LC-ωPBE-D3(BJ)/SMD//B3LYP-D4 with no outer waters gives the aqueous conversion of [MoO2(C6H4O2)(C6H5O2)(H2O)]⁻ (distorted octahedral, singlet, ligand bound by 3 phenolic O, protonated at phenolic O) to [MoO2(C6H4O2)(C6H5O2)]⁻ (trigonal bipyramidal, singlet, ligand bound by 3 phenolic O, protonated at phenolic O) (balanced by liquid water; ligand, in any protonation state: catecholate) (remark: not checked against measurements) a change in standard Gibbs free energy at 25 °C of -6.8 kJ mol⁻¹. RPBE ΔSCF on r²SCAN+rVV10 geometries gives a Cl atom (bonded to Al; accepting 2 H bonds from N; one of 3 alike) of intact adsorbed AlCl3 on TiN(111) with a complete NH monolayer at the would-be N positions (surface coverage 1.08 nm⁻²) (remark: not checked against measurements; an idealized termination; a bond of the surface opens) a Cl 2p3/2 BE shift (after adding the work function of the surface without adsorbates, reference: Cl attached to Al in AlCl3 vapor) of -4.82 eV. r²SCAN+rVV10 gives the 180° (010) wall between ferroelectric domains of Pca21 orthorhombic HfO2 (tetragonal pattern unchanged across the wall, polar layers lined up, nonpolar axes a and b strained by 0% and +1.5%, respectively) a mean bond distance around Hf atoms in the domain interior of 2.150 Å, a d_mean(Hf) at the domain wall of 2.166 Å and an average bond distance around Hf in the transition state of domain-wall migration of 2.232 Å. rev-vdW-DF2 predicts that the reaction ZrCpCl2* → ZrCpCl* + Cl* on Al-terminated D023-ZrAl3(110) (remark: this method puts whole depositions too far uphill) has a reaction energy at infinite separation of the adsorbed species of -0.20 eV. PBE0-D4//rev-vdW-DF2 gives solid Lu(C9H15O2)3(bipy) (C9H15O2 has SMILES CC(C)C(=O)C=C([O-])C(C)C) (molecular crystal, space group P-1, Z = 4 in the primitive cell, hypothetical structure based on the Er analogue) (remark: the same calculation in rev-vdW-DF2 missed its lab check on differences between like compounds) a vibrationless sublimation energy Δ_subE at 0 K of 160.5 kJ mol⁻¹, a molar enthalpy of sublimation at T = 298 K, taken as the electronic sublimation energy minus 2RT of 155.5 kJ mol⁻¹ and a D4 dispersion correction to the static sublimation energy of 199.8 kJ mol⁻¹. LAK on r²SCAN geometries gives an O atom (bonded to 3 In and 1 Ga; 1.98 Å from the defect) at interstitial H (charge +1; as a hydroxyl; nearest metals Ga at 2.2 Å, In at 2.6 Å, In at 3.0 Å, Ga at 3.1 Å and In at 3.2 Å) in amorphous indium gallium oxide with an atomic In:Ga ratio of 3:1 (remark: such values missed their lab check; a learned potential made the glass) an electric quadrupole coupling constant C_Q of the O-17 nucleus of -2.51 MHz. hybrid DFT (HSE06) gives C_O-H complex near the a-Al2O3/a-InGaZn4O7 interface (at a depth of 1.9 Å in amorphous InGaZn4O7 from interface 1) (remark: one site in one model; the glass itself may hold the carrier; the passivant doesn't stay bonded at the defect; includes a wider rearrangement of the stack; this method missed its lab check) a thermodynamic charge-state transition energy (0/-1) measured from the valence band top of amorphous InGaZn4O7 of 2.44 eV. ωB97X-D3(BJ) predicts that the reactant complex of the gas-phase protolysis IrCl(CO)3 + H2O2 → Ir(OOH)(CO)3 + HCl (singlet) has an entropy difference ΔS vs. free reactants (298 K, 1 bar) of -134.4 J/(mol K) and a Hirshfeld charge of the first reactant fragment of 0.05 e. ωB97X-D3(BJ) predicts that the ligand redistribution BBr2CH2CH3(g) + Zn(C2H5)2(g) → BBr(CH2CH3)2(g) + Zn(C2H5)Br(g) has a 298 K reaction entropy at 1 bar of -11.2 J/(mol K) and a ΔZPE of reaction of 3.9 kJ mol⁻¹. r²SCAN+rVV10//rev-vdW-DF2 gives Si2Cl6* on Si-terminated IrSi(011) (b < a < c) at a preadsorbed Cl coverage of 7.6 nm⁻² (supercell area of 1.57 nm²) (remark: the same calculation in rev-vdW-DF2 missed its lab check on clean surfaces) an E_ads (negative if bound) of -0.45 eV and a ΔE_ads relative to the clean surface (positive = weaker adsorption) of 0.21 eV. RPBE//rev-vdW-DF2 predicts that SiHI2* on C6H6-precovered Si-terminated t-MoSi2(112) (1.8 C6H6 per nm²) (supercell area of 1.65 nm²) (remark: the same calculation in rev-vdW-DF2 missed its lab check on clean surfaces; an adsorbed state may be short-lived; the clean surface's cell may differ in width) has a ΔE_ads relative to the clean surface (positive = weaker adsorption) of 0.47 eV. rev-vdW-DF2 predicts that the band of the antisymmetric deformation of CH3 bonded to Si (6 modes per cell) at the reacting site after the step O-H* + SiMe3(NMe2) → O-SiMe3* + HNMe2 on silicon (111) surface terminated with one OH group per outermost atom (1.2 nm² surface cell) (remark: not checked against measurements; an idealized termination; the product may have lower forms) has an absolute IR intensity A per cell (E-field perpendicular to the surface) of 9.7 km/mol.